Task: estimate the LDA result for PtRhNiAl3 (No. 139) (remark: doubtful: it includes the strain energy of another functional's geometry).
Answer: alloy formation enthalpy from the P4/mmm parent compounds Rh2NiAl3 and Pt2NiAl3 -4.567 meV atom⁻¹

Task: estimate the GGA-PBEsol result for Pt3RhNi2Al6 (I4mm) (remark: doubtful: the cell and its end members may not have kept one structure).
Answer: alloy formation enthalpy from the P4/mmm parent compounds Rh2NiAl3 and Pt2NiAl3 -3.361 meV atom⁻¹